First-principles data

r2SCAN meta-GGA predicts that Nd2NiPd (space group Pnma, No. 62) has a formation energy per atom of -0.54 eV atom⁻¹.
r2SCAN meta-GGA predicts that Ca2MnIrSi2 (space group P4/nmm, No. 129) has a formation energy per atom of -0.70 eV atom⁻¹.